intermetallic PtCu₆ (I4/mmm) by MEAM (force field) (remark: doubtful: it relaxed to a cell whose proportions differ from the given one's by over 8%) => elastic constant C44 82.34 GPa, Poisson's ratio (Hill average) 0.349, longitudinal speed of sound in a polycrystal 4.501 km/s, transverse speed of sound in a polycrystal 2.166 km/s, elastic Debye temperature 313.4 K
Ba₂LaTi₃O₉ (barium lanthanum titanium oxide) (P2/m) by r2SCAN => lattice constant a 5.628 Å, lattice constant b 3.966 Å, lattice constant c 8.884 Å